Computed values

the gas-phase dissociative ionization e⁻ + Zr(iPr)Cl3 → ZrCl3⁺ + iPr + 2 e⁻ was studied in ωB97M-V//ωB97X-D3(BJ) (remark: not checked against measurements), where its thermochemical reaction threshold ΔE(0 K) equals 10.54 eV.

Within ωB97M-V//ωB97X-D3(BJ), the gas-phase ligand exchange WCl6 + SiH(CH3)3 → WHCl5 + SiCl(CH3)3 (remark: not checked against measurements) is found to have a H(products) − H(reactants) at 298 K of -48.8 kJ/mol, a ΔG_rxn (100 °C, 1 bar) of -60.8 kJ/mol, a ΔG_rxn (200 °C, 1 bar) of -64.2 kJ/mol, a ΔG_rxn (300 °C, 1 bar) of -67.5 kJ/mol and a ΔG_rxn (400 °C, 1 bar) of -70.9 kJ/mol.

the gas-phase reaction Sn(acac)2 + H2O → Sn(OH)(acac) + Hacac (acac: acetylacetonato) was studied in ωB97M-V//PBE0-D3(BJ) (remark: not checked against measurements), where its molar enthalpy of reaction, Δ_rH_m, at 298 K equals 42.7 kJ/mol, its G(products) − G(reactants) at 298 K and 1 bar equals 27 kJ/mol, its G(products) − G(reactants) at 500 K and 1 bar equals 16 kJ/mol and its G(products) − G(reactants) at 700 K and 1 bar equals 4 kJ/mol.

An H atom (of a hydroxyl; nearest O at 0.997 and 1.76 Å; its O has Ga at 1.86 Å (which has 4 O), Ga at 1.93 Å (4 O)) at interstitial H (charge +1; as a hydroxyl; nearest metals Ga at 2.4 Å, Ga at 2.5 Å, Zn at 2.9 Å, Zn at 3.1 Å and Ga at 3.2 Å) in reduced-density amorphous InGaZnO4 (ρ = 5.24 g cm⁻³) was studied in HSE06 on r2SCAN geometries (remark: such values missed their lab check, which had only other elements; a learned potential made the glass), where its ²H quadrupole coupling C_Q (eQV_zz/h) equals 0.202 MHz and its quadrupolar asymmetry parameter ηQ equals 0.14.

The reaction O-Sn(NMe2)3* + NH3 → O-Sn(NH2)(NMe2)2* + HNMe2 (co-reactant's ligand exchange; following O-H* + Sn(NMe2)4 → O-Sn(NMe2)3* + HNMe2; the grafted Sn is bonded to one O of the surface) on α-cristobalite SiO2(101) with single silanols (one OH per surface Si) at 4.9 per nm² (1.63 nm² simulation cell) was studied in HSE06-D3(BJ)//r2SCAN+rVV10 (remark: not checked against measurements), where its E_ads of the unreacted molecule (negative = bound) equals -0.74 eV, its energy of the separated products relative to the separated reactants equals 0.01 eV, its reaction energy from separated reactants to separated products, best site found equals -0.07 eV, its product-complex energy relative to the separated reactants (products adsorbed, not yet desorbed) equals -0.74 eV and its desorption energy of the volatile product equals 0.75 eV.

Within r2SCAN on HSE06 geometries, the complex formed by the O vacancy and a H interstitial defect (V_O–H_i) in monoclinic ZrO2 (charge -2, spin 1/2, on the O site with 4 Zr at a mean 2.21 Å, about C1 symmetry, nucleus: Zr with 6 O at 2.08 to 2.27 Å, 3.44 Å from the atom with the most spin) (remark: not checked against measurements) is found to have a CQ(⁹¹Zr) of -38.9 MHz.

orthorhombic Zr3Cu4Si4 (Immm, no. 71) (r²SCAN geometry, a < b < c setting) was studied in HSE06 + Boltzmann transport with a constant relaxation time (remark: the same calculation in r2SCAN missed its lab check on Hall coefficients for a constant mean free path), where its ordinary low-field Hall coefficient RH for B ∥ a at 295 K (negative for electrons) equals -0.161 ×10⁻¹⁰ m³/C, its low-field Hall coefficient R0 for H ∥ b at T = 295 K equals 4.28 ×10⁻¹⁰ m³/C, its low-field ordinary Hall coefficient RH at 295 K for B ∥ c equals 8.89 ×10⁻¹⁰ m³/C and its ordinary Hall effect (OHE) coefficient averaged over orientations at 295 K (weak field, negative for electrons) equals 4.34 ×10⁻¹⁰ m³/C.

cyclo-CH(CH2CH3)CH2CH2CH2CH2_ads at the Al/Co-terminated CoAl(110) surface was studied in rev-vdW-DF2, where its max. C-C bond length (adsorbate) equals 1.55 Å and its C-H bond length of the adsorbed species equals 1.14 Å.

an isolated neutral B–Ar atom pair (lowest state found, E(AB) − E(A) − E(B)) was studied in scalar-relativistic LDA (remark: not checked against measurements), where its V(r = 2.2 Å) equals 0.074 eV, its V(r = 2.4 Å) equals -0.056 eV, its V(r = 2.6 Å) equals -0.104 eV, its V(r = 2.8 Å) equals -0.110 eV and its V(r = 3 Å) equals -0.097 eV.

Within transition-state theory on r2SCAN+rVV10, the reaction Hthd → C11H19O2* + H* (by C-H scission; Hthd = 2,2,6,6-tetramethyl-3,5-heptanedione (enol)) on clean Cu(111) (1.48 nm² supercell, gas pressure 10 Pa) (remark: this method missed its lab check on sticking probabilities; with estimated vibrations) is found to have a log10 of the pre-exponential factor for the reaction from the adsorbed state in s⁻¹ at 250 °C of 13.2 and a log10 of the rate constant from the adsorbed state in s⁻¹ at 250 °C of 1.6.

A Si atom (bonded to 3 H and N, and to Si and Ti of the surface) of intact adsorbed trisilylamine on bare C54-TiSi2(001) (coverage 0.64 per nm²) was studied in PBEsol ΔSCF on r2SCAN+rVV10 geometries (remark: its lab check passed, but had no case like this; the thin slab distorts; the surface is metastable, as it has a lower form; at best metastable, as a reacted form is lower; a bond of the surface opens), where its Fermi-referenced Si 2p3/2 XPS binding energy calibrated to a single measured peak equals 100.59 eV and its ΔBE(Si 2p3/2) vs. the substrate peak equals 1.43 eV.

Within transition-state theory on rev-vdW-DF2 on r2SCAN+rVV10 geometries, one Cl2 molecule in phosphosilicate glass with one P to eight Si (modelled as Si32P4O74) (remark: not checked against measurements; the glass is a bond-switching model; uncertain by an order of magnitude or more; a real film may be far more permeable; in some cells what the saddle joins is unconfirmed, or the top is approximate, as no saddle converged, or the gas only turns or shifts at the saddle) is found to have a log₁₀[P/(mol m⁻¹ s⁻¹ Pa⁻¹)] for the dilute gas at 25 °C, 5-cell median of -40.6, a log₁₀[P/(mol m⁻¹ s⁻¹ Pa⁻¹)] for the dilute gas at 200 °C, 5-cell median of -31.5, a log₁₀[P/(mol m⁻¹ s⁻¹ Pa⁻¹)] for the dilute gas at 400 °C, 5-cell median of -26.8 and a log₁₀[P/(mol m⁻¹ s⁻¹ Pa⁻¹)] for the dilute gas at 900 °C, 5-cell median of -22.0.

gaseous Al(vinyl) (name: vinylaluminium) was studied in CCSD(T)//ωB97X-D3(BJ) (remark: not checked against measurements; more diffuse functions might bind the anion more; the ion is at best metastable), where its electron affinity E(optimized neutral) − E(optimized anion) equals 0.14 eV and its vertical detachment energy (VDE) of the anion equals 0.15 eV.

Ti-doped tetragonal Hf0.5Zr0.5O2 (P42/nmc) with 6.25% of the cation sites substituted (epitaxially strained to the (001) plane of the polar phase at -2% biaxial strain, in its own lowest-energy orientation, single Hf15Zr15Ti2O64 SQS) was studied in DFT-PBEsol (remark: not checked against measurements), where its mean high-frequency relative permittivity equals 5.50.

zinc-blende-type AlN alloyed with Sc at a cation fraction of 37.5% (no applied stress, one SQS realization with cell contents Al30Sc18N48) was studied in r2SCAN+rVV10, where its lattice parameter a equals 4.551 Å.

Cu migration by the vacancy mechanism in TaSi2 (P6222) (on Ta's site, paired with a vacancy of Ta) was studied in optB86b-vdW on r2SCAN geometries (remark: not checked against measurements; an upper bound; activation energies built on it missed their lab check), where its migration energy for three-dimensional diffusion equals 5.15 eV and its highest saddle-point energy for solute jumps, relative to the most stable solute–vacancy pair equals 1.70 eV.